Simulation summary

Calculations on GeCN2 in P63/mmc, hexagonal with DFT (PBEsol) (remark: doubtful: the gap is so narrow that the bands may be crossed or inverted) yield a computed band-gap energy of 0.14 eV.
With DFT (LDA), we obtain for TiNiAl6 in C2, monoclinic (-2.4% uniaxial strain along [100]) a computed band-gap energy of 0.00 eV.
With DFT (PBEsol), we obtain for GaAlBi2 in Pmm2, orthorhombic a computed band-gap energy of 0.00 eV.
Calculations on ScNi3Ga2 in P63/mmc (-3% uniaxial strain along [0001]) with mTASK yield a N(E) within ~0.4 eV of EF of 0.418 states/eV per atom.
Calculations on Sc3InAlN5 in R3m, rhombohedral with DFT (r2SCAN) yield a computed band-gap energy of 1.28 eV.
With HSE06+D3, we obtain for Xe (xenon) in Fm-3m, cubic a theoretical density of 3.030 g/cm3, a mean nearest-neighbour distance of 4.669 Å, a unit-cell edge length a of 6.603 Å and a min. NN distance for Xe of 4.669 Å. In the lab, it shows a = 6.24 Å (fcc, 88 K). In the lab, Xe (fcc, Fm-3m) shows a density of 3.78 g/cm³.
Calculations on MgMnTeO6 in P312 with DFT (LDA) (remark: not the ground state) yield an electron band mass of 0.89 m0.
Calculations on VFeCoNi in Pmmm, orthorhombic (on the lattice of VFeCoAg) with DFT (PBEsol) (remark: doubtful) yield a N(E) within ~0.2 eV of EF of 0.645 states/eV per atom, a Fermi velocity averaged over the Fermi surface of 2.641 10⁵ m/s, a spin polarization near the Fermi level of -84.44 %, a highest spin moment of any atom of 2.093 Bohr magnetons, a magnetocrystalline anisotropy energy E_MCA (positive favors an easy axis) of -0.008 meV atom⁻¹ and a MAE per unit volume (positive for easy-axis anisotropy) of -0.105 MJ/m³.
With DFT (r2SCAN), we obtain for TiPt7 in P-6m2, hexagonal an elastic stiffness constant C33 of 375.6 GPa, an elastic stiffness constant C44 of 40.65 GPa, a Poisson's ratio νH in the Hill approximation of 0.384, a polycrystalline longitudinal sound velocity of 4.257 km s⁻¹, a polycrystalline transverse sound velocity of 1.849 km s⁻¹ and a θD from the mean sound velocity of 250.7 K.
With r²SCAN+rVV10, we obtain for H2Ca2O3 in P-3m1, trigonal (+1.6% uniaxial strain along [11-20], other dimensions held) an optical transition energy (median) of 10.34 eV, a strain energy per atom of 0.949 meV atom⁻¹ and a uniaxial stress (tension positive) of 2.076 GPa.
Calculations on AuSi4Sb2 in C2/m, monoclinic (-2% biaxial strain in the (001) plane) with HISS yield a N(E) within ~0.2 eV of EF of 0.201 states/eV per atom, a strain energy per atom of 9.510 meV atom⁻¹ and an average in-plane normal stress (+ tensile, − compressive) of -3.737 GPa.
Calculations on MgFe2Pd9 in I4/mmm (I4/mmm order with 67% unlike pairs) with EAM (force field) yield a volume of 14.7 A^3/atom.